[r²SCAN] NbCoSi (space group F-43m): hole eff. mass (directional harmonic avg.) = 0.554 m_0